Calculated properties

[r2SCAN+rVV10] glassy Hf–Al–O–N (30.7 at.% Hf, 3.8 at.% Al, 62.2 at.% O and 3.3 at.% N) (remark: a learned potential made the glass): harmonic heat capacity (100 K) = 0.116 J/(g K), harmonic heat capacity (150 K) = 0.173 J/(g K), harmonic heat capacity (200 K) = 0.219 J/(g K), harmonic heat capacity (250 K) = 0.255 J/(g K), harmonic heat capacity (300 K) = 0.280 J/(g K), harmonic heat capacity (400 K) = 0.314 J/(g K)
[r2SCAN+rVV10] glassy Si–Y–O–N (23.1 at.% Si, 14.8 at.% Y, 49.7 at.% O and 12.4 at.% N) (remark: a learned potential made the glass; this method failed its lab check; its conductivities tend to be low): Allen-Feldman thermal conductivity (100 K) = 0.405 W/(m K), Allen-Feldman thermal conductivity (150 K) = 0.551 W/(m K), Allen-Feldman thermal conductivity (200 K) = 0.652 W/(m K), Allen-Feldman thermal conductivity (250 K) = 0.724 W/(m K), Allen-Feldman thermal conductivity (400 K) = 0.850 W/(m K), Allen-Feldman thermal conductivity (500 K) = 0.894 W/(m K)
[r2SCAN with HSE06's shift] glassy PSe (atomic ratio P:Se = 14:86) (remark: a learned potential made the glass; this method failed a lab check: Tauc gap, between like materials): calculated Tauc gap = 1.444 eV
[r2SCAN+rVV10] glassy GeSbSe (atomic ratio Ge:Sb:Se = 11:25:64) (remark: a learned potential made the glass): density = 4.82 g/cm³